Simulation summary

When the point defect $\mathrm{Au_{Ir}}$ (next to 12 Ir) in CrIr$_{7}$ (Fm$\bar{3}$m, cubic) (1-in-28 replacement) is calculated with LDA (remark: doubtful), the net magnetic moment of the simulation cell (spin only) is 4.19 Bohr magnetons.
When the point defect $\mathrm{Se_{B}}$ in CuBS$_{2}$ (I$\bar{4}$2d, tetragonal) (1-in-10 replacement) is calculated with PBEsol, the net magnetic moment of the simulation cell (spin only) is 0.999 Bohr magnetons and the largest atomic spin magnetic moment is 0.185 Bohr magnetons.
We ran PBEsol on the point defect $\mathrm{I_{S}}$ (site 2 of 3) in gamma-Li$_{3}$PS$_{4}$ (1-in-16 replacement) and found that its net magnetic moment of the simulation cell (spin only) is 1 Bohr magnetons and its largest atomic spin magnetic moment is 0.234 Bohr magnetons.
We ran EV93 on the point defect $\mathrm{Ge_{Sn}}$ in pyrochlore Gd$_{2}$Sn$_{2}$O$_{7}$ (1-in-8 replacement) and found that its net magnetic moment of the simulation cell (spin only) is 56 Bohr magnetons and its largest atomic spin magnetic moment is 6.754 Bohr magnetons.
We ran EV93 on the point defect $\mathrm{Au_{Zn}}$ in zincite (ZnO) (1-in-18 replacement) and found that its net magnetic moment of the simulation cell (spin only) is 1 Bohr magnetons and its largest atomic spin magnetic moment is 0.324 Bohr magnetons.
When the point defect $\mathrm{Sr_{Ba}}$ (site 2 of 2) in Ba$_{3}$FeSn$_{2}$O$_{9}$ (P$\bar{3}$m1, trigonal) (1-in-9 replacement) is calculated with HSE06, the net magnetic moment of the simulation cell (spin only) is 12 Bohr magnetons and the largest atomic spin magnetic moment is 3.764 Bohr magnetons.
We ran optPBE-vdW on the point defect $\mathrm{V_{As}}^{×}$ (3-fold site) in Ba$_{3}$Au$_{2}$Zn$_{2}$As$_{4}$ (P$\bar{3}$m1, trigonal) (33-atom supercell) (remark: doubtful) and found that its net magnetic moment of the simulation cell (spin only) is 0.333 Bohr magnetons and its largest atomic spin magnetic moment is 0.019 Bohr magnetons.
When the point defect $\mathrm{Ti_{Ta}}$ in M'-type GdTaO$_{4}$ (25% Ti doping) is calculated with PBEsol+SOC (remark: doubtful), the net magnetic moment of the simulation cell (spin only) is 26.82 Bohr magnetons, the largest atomic spin magnetic moment is 6.723 Bohr magnetons and the largest absolute orbital contribution to an atom's magnetic moment is 0.007 Bohr magnetons.
We ran PBEsol on V substituting for Mo in SrMoO4 (P21/c) (1 in 4) and found that its net magnetic moment of the simulation cell (spin only) is 1 Bohr magnetons and its largest atomic spin magnetic moment is 0.334 Bohr magnetons.
We ran BEEF-vdW on the point defect $\mathrm{W_{Pu}}$ in rock-salt PuBi (1-in-16 replacement) (remark: doubtful) and found that its net magnetic moment of the simulation cell (spin only) is 78.65 Bohr magnetons.
We ran r2SCAN+rVV10 on Ru substituting for Re in Cs3ReO4 (Imm2) (1 in 4) and found that its net magnetic moment of the simulation cell (spin only) is 1 Bohr magnetons and its largest atomic spin magnetic moment is 0.515 Bohr magnetons.
We ran PBEsol on the point defect $\mathrm{V_{Al}}^{×}$ (8-fold site) in Rh$_{5}$NiAl$_{4}$ (P4/mmm, tetragonal) (40-atom supercell) (remark: doubtful) and found that its net magnetic moment of the simulation cell (spin only) is 6.327 Bohr magnetons.
When the point defect $\mathrm{Si_{O}}$ in NaCl-type BaO (1-in-27 replacement) is calculated with r2SCAN+D3(BJ), the net magnetic moment of the simulation cell (spin only) is 2 Bohr magnetons and the largest atomic spin magnetic moment is 1.069 Bohr magnetons.
We ran r²SCAN on Pd substituting for Ag in Ag2O3 (Fdd2) (1 in 12) and found that its net magnetic moment of the simulation cell (spin only) is 1 Bohr magnetons and its largest atomic spin magnetic moment is 0.482 Bohr magnetons.
We ran vdW-DF-C09 on the point defect $\mathrm{Br_{Fe}}$ in LiLa$_{2}$FeO$_{6}$ (R$\bar{3}$, rhombohedral) (1-in-4 replacement) (remark: not the ground state) and found that its net magnetic moment of the simulation cell (spin only) is 9 Bohr magnetons and its largest atomic spin magnetic moment is 2.316 Bohr magnetons.
When the point defect $\mathrm{Cr_{Pt}}$ in Sn$_{3}$PtS$_{7}$Te (R3m, rhombohedral) (1-in-4 replacement) is calculated with DD-r2SCANH, the net magnetic moment of the simulation cell (spin only) is 2 Bohr magnetons and the largest atomic spin magnetic moment is 2.941 Bohr magnetons.